Formula & System & Functional & Remark & (+2/0) charge transition level above the Si VBM [eV] & (+1/0) charge transition level above the Si VBM [eV] \\
\hline
a regular Si-Si bond with added 2 H near the interface of nitrided SiO2 on Si(001) & 1.2 Å into the Si from interface 1 & HSE06 & one site in one model; one charge is only metastable; this method missed its lab check & -0.32 & -1.24 \\